First-principles data

Task: estimate the HSE06 hybrid DFT result for a complex of a Fe-on-Ga substitution and the N self-interstitial (Fe_Ga–Nᵢ) in wurtzite gallium(III) nitride (charge +2, spin 2, about C1 symmetry, nucleus: Ga with 4 N at 1.93 to 1.96 Å, 3.2 Å from the atom with the most spin, mean of 2 alike) (remark: may be spin-contaminated; the isotropic part lacks core polarization).
Answer: A_iso(⁶⁹Ga) 8.09 MHz and Ga-69 dipolar hyperfine constant A_dip (A∥ = A_iso + 2A_dip) 1.42 MHz

Q: What does HSE06 hybrid DFT give for Cl on O's site next to Li on Ga's site in β-Ga2O3 (C2/m) (charge 0, spin 1/2, on the Ga site with 4 O at a mean 1.84 Å and the O site with 3 Ga at a mean 1.91 Å, about C1 symmetry, nucleus: Ga with 4 O at 1.82 to 1.89 Å, 1.89 Å from the atom with the most spin) (remark: the isotropic part lacks core polarization)?
A: The A_iso(⁶⁹Ga) is -76.7 MHz and the Ga-69 dipolar hyperfine constant A_dip (A∥ = A_iso + 2A_dip) is 1.37 MHz.